Simulation summary

We ran LAK on r2SCAN geometries on a Zn atom (bonded to 4 O at 1.93 to 2.01 Å) in non-crystalline In–Ga–Zn oxide with [In]:[Ga]:[Zn] = 5:1:3 (sample 4, generated by quenching, no defect introduced) (remark: such values missed their lab check; a learned potential made the glass; the sign means little, as η is near 1) and found that its C_Q(⁶⁷Zn) is 13.3 MHz. We ran r²SCAN on a Zn atom (bonded to 4 O; 3.98 Å from the defect) at an O vacancy (charge +2; the missing O was bonded to 1 In, 1 Ga and 2 Zn; nearest metals Zn at 1.9 Å, In at 2.4 Å, Zn at 2.8 Å, Ga at 2.8 Å and Ga at 3.6 Å) in non-crystalline In–Ga–Zn oxide with [In]:[Ga]:[Zn] = 2:1:1 (remark: such values missed their lab check; a learned potential made the glass; includes a lasting rearrangement of the glass) and found that its C_Q(⁶⁷Zn) is 12.8 MHz and its asymmetry parameter of the nuclear quadrupole interaction is 0.45. When a Zn atom (bonded to 3 O; to 4 O without the defect; 2.44 Å from the defect) at an O vacancy (charge 0; the missing O was bonded to 1 In and 3 Zn; nearest metals Zn at 1.7 Å, Zn at 1.8 Å, In at 2.0 Å, Zn at 2.4 Å and In at 3.3 Å) in amorphous ternary oxide containing indium and zinc in a mole ratio of 1 to 3 is calculated with LAK on r2SCAN geometries (remark: such values missed their lab check; a learned potential made the glass), the C_Q(⁶⁷Zn) is 47.4 MHz. When a Zn atom (bonded to 3 O; to 4 O without the defect; 2.33 Å from the defect) at an O vacancy holding one H (charge +1; as H on metal; the missing O was bonded to 1 Ga and 3 Zn; nearest metals Zn at 1.8 Å, Zn at 1.9 Å, Zn at 2.3 Å, Ga at 2.8 Å and Zn at 3.3 Å) in non-crystalline In–Ga–Zn oxide with [In]:[Ga]:[Zn] = 1:3:6 is calculated with LAK on r2SCAN geometries (remark: such values missed their lab check; a learned potential made the glass), the C_Q(⁶⁷Zn) is 48.0 MHz. When a Zn atom (bonded to 4 O at 1.92 to 2.02 Å) in non-crystalline In–Ga–Zn oxide with [In]:[Ga]:[Zn] = 1:3:2 (sample 3, generated by quenching, no defect introduced) is calculated with LAK on r2SCAN geometries (remark: such values missed their lab check; a learned potential made the glass; the sign means little, as η is near 1), the C_Q(⁶⁷Zn) is -14.3 MHz. When a Zn atom (bonded to 6 O; to 4 O without the defect; 2.65 Å from the defect) at interstitial H (charge -1; as a hydroxyl; nearest metals Ga at 2.3 Å, Zn at 2.3 Å, Zn at 2.4 Å, Zn at 2.6 Å and Zn at 2.7 Å) in amorphous ternary oxide containing gallium and zinc in a mole ratio of 1 to 2 is calculated with HSE06 on r2SCAN geometries (remark: such values missed their lab check; a learned potential made the glass; metals trap two of the electrons, and in HSE06 such forms are almost never as stable as charge +1; includes a lasting rearrangement of the glass), the C_Q(⁶⁷Zn) is -10.1 MHz. We ran r²SCAN on a Zn atom (bonded to 5 O; 3.07 Å from the defect) at an O vacancy (charge +2; the missing O was bonded to 1 In and 3 Zn; nearest metals Zn at 2.4 Å, Zn at 2.4 Å, Zn at 2.4 Å, In at 2.6 Å and Zn at 3.1 Å) in non-crystalline In–Ga–Zn oxide with [In]:[Ga]:[Zn] = 1:1:4 (remark: such values missed their lab check; a learned potential made the glass; includes a lasting rearrangement of the glass) and found that its C_Q(⁶⁷Zn) is 23.1 MHz and its asymmetry parameter of the nuclear quadrupole interaction is 0.29. When a Zn atom (bonded to 4 O at 1.89 to 2.09 Å) in amorphous InGaZnO₄ quenched at 270 K/ps (sample 1, generated by quenching, no defect introduced) is calculated with r2SCAN with semicore states (remark: such values missed their lab check; a learned potential made the glass), the C_Q(⁶⁷Zn) is -26.9 MHz.